{"formula": "BeZn2STe2", "sg": "P63mc", "case": "+3% biaxial strain in the (11-20) plane", "xc": "r2SCAN meta-GGA", "volume [Å^3/atom]": 25}
{"formula": "NbMo3", "sg": "P4/mmm", "xc": "PET-MAD-S 1.6 (machine-learned potential)", "maximum phonon frequency at Γ (simulation cell) [cm-1]": 230.3}
{"formula": "ordered In0.5Al0.5P0.25Sb0.75", "sg": "P3m1", "xc": "r2SCAN meta-GGA", "volume [Å^3/atom]": 30}
{"formula": "Cu2InFeSe4", "sg": "I-42m", "xc": "PBEsol+DMFT", "theoretical band gap [eV]": 0.0}
{"formula": "VAs2", "sg": "C2/m", "xc": "PET-OMAD-S (machine-learned potential)", "volume [Å^3/atom]": 16}
{"formula": "Na2Hf2O5", "sg": "C2/m", "xc": "PET-OMat-S (machine-learned potential)", "volume [Å^3/atom]": 17}
{"formula": "Ga2AlAs3", "sg": "C2221", "xc": "PET-OMat-S (machine-learned potential)", "volume [Å^3/atom]": 24}
{"formula": "RbInS2", "sg": "R-3m", "xc": "PBEsol on HSE06 bands + SOC", "directionally averaged electron mobility at 300 K [cm²/(V s)]": 166.8, "basal-plane component of the electron mobility tensor at 300 K [cm²/(V s)]": 179.5, "electron mobility along the c axis at 300 K [cm²/(V s)]": 141.4}
{"formula": "BaCN2", "sg": "R-3m", "case": "-1% equibiaxial strain in (0001)", "xc": "HSE06 hybrid DFT", "theoretical band gap [eV]": 4.1}
{"formula": "Hf2ZrPbO8", "sg": "I-4", "xc": "r2SCAN meta-GGA", "static relative permittivity": 96}
{"formula": "ordered ZnS0.75Se0.125Te0.125", "sg": "R3m", "xc": "PET-OMat-S (machine-learned potential)", "volume [Å^3/atom]": 22}
{"formula": "PtSe6Br2", "sg": "P-1", "xc": "r²SCAN+rVV10", "enthalpy of formation [eV/atom]": -0.2}
{"formula": "InAl5N6", "sg": "P31m", "xc": "PET-OMAD-S (machine-learned potential)", "elastic stiffness c44 [GPa]": 93.08, "ν (Hill average)": 0.265, "empirically predicted hardness H_V [GPa]": 15.63, "speed of sound (longitudinal, polycrystalline) [km s⁻¹]": 8.858, "S-wave velocity of the polycrystalline material [km s⁻¹]": 5.008, "Debye temperature Θ_D from the average sound velocity [K]": 741.4}
{"formula": "LiNO3", "sg": "R-3c", "xc": "GGA-PBEsol", "minimum optical phonon frequency ω_min at the Γ point (imaginary modes negative) [cm-1]": 132.5}
{"formula": "Pt5Zn", "sg": "P4/mmm", "xc": "GGA-PBEsol", "incompressibility [GPa]": 257}
{"formula": "CdGaAlSSe3", "sg": "P1", "case": "(001) biaxial strain, ε_∥ = +2%, ε_⊥ = 0", "xc": "r2SCAN meta-GGA", "energy relative to the unstrained structure [meV per atom]": 5.007, "mean biaxial stress (tension positive) [GPa]": 1.525}
{"formula": "Ni2CuPb", "sg": "I4/mmm", "xc": "PET-OMat-S (machine-learned potential)", "minimum optical phonon frequency ω_min at the Γ point (imaginary modes negative) [cm-1]": 111.1}
{"formula": "InAlGaP3", "sg": "Cc", "xc": "r²SCAN+D3(BJ)-ATM", "remark": "doubtful", "CBM effective mass [m₀]": 0.37}
{"formula": "Ni3Ag", "sg": "C2/m", "xc": "HSE06 hybrid DFT", "remark": "doubtful: the cell isn't fully relaxed", "magnetic moment [Bohr magnetons per atom]": 0.8}
{"formula": "ordered Al1.5Ga0.5SbBi", "sg": "Fmm2", "case": "uniaxial strain ε = -3% along [010]", "xc": "HSE06 hybrid DFT", "distance from Al to its farthest first-shell neighbor [Å]": 2.730, "average transverse strain [%]": 0.708}
{"formula": "BaMgAsBr", "sg": "P4/nmm", "case": "+2% equibiaxial strain in (110)", "xc": "HSE06 hybrid DFT", "theoretical minimum direct band gap [eV]": 2.011, "energy relative to the unstrained structure [meV per atom]": 4.877, "mean biaxial stress (tension positive) [GPa]": 1.281}
{"formula": "In2BiP", "sg": "P-4m2", "xc": "GGA-PBEsol", "incompressibility [GPa]": 47}
{"formula": "Y3PSe2", "sg": "P-3m1", "case": "at the lattice parameters of Y3PS2", "xc": "GGA-PBEsol", "resistivity ρ at 300 K [μΩ cm]": 16}
{"formula": "ordered Ti0.2Zr0.8S0.6Se1.4", "sg": "P3m1", "xc": "optB88-vdW", "volume [Å^3/atom]": 24}
{"formula": "CsInBr2", "sg": "R-3m", "xc": "PET-OMAD-S (machine-learned potential)", "minimum optical phonon frequency ω_min at the Γ point (imaginary modes negative) [cm-1]": 34.15}
{"formula": "MgAgCl3", "sg": "R-3", "case": "(0001) biaxial strain, ε_∥ = +4.5%, ε_⊥ = 0", "xc": "r2SCAN meta-GGA", "minimum optical phonon frequency ω_min at the Γ point (imaginary modes negative) [cm-1]": 23.36, "mean clamped-ion dielectric constant": 3.069, "n_∞ (orientational average)": 1.752}
{"formula": "Cs2Li4AsSb", "sg": "Pmm2", "xc": "PBEsol+D3(BJ)+SOC", "incompressibility [GPa]": 21}
{"formula": "ordered CaAl2Se1.5S2.5", "sg": "P1", "xc": "GGA-PBEsol", "volume [Å^3/atom]": 22}
{"formula": "InSn", "sg": "P4/mmm", "case": "uniaxial strain ε = +2% along [100]", "xc": "HSE06 hybrid DFT", "theoretical band gap [eV]": 0.0, "expt.": "unstrained InSn (phase not stated): band gap = 0 eV (a metal, no gap)"}
{"formula": "zinc-blende ZnS", "sg": "F-43m", "case": "+1.6% biaxial strain in the (110) plane, other dimensions held", "xc": "Stillinger-Weber (force field)", "energy relative to the unstrained structure [meV per atom]": 4.903, "mean biaxial stress (tension positive) [GPa]": 2.368}
{"formula": "MnInNO", "sg": "Pmc21", "xc": "GGA-PBEsol", "remark": "not the ground state", "minimum optical phonon frequency ω_min at the Γ point (imaginary modes negative) [cm-1]": 64.24}
{"formula": "Sc3Pb", "sg": "Pm-3m", "xc": "HISS", "remark": "without LO-TO splitting", "top zone-centre optical mode [cm-1]": 197}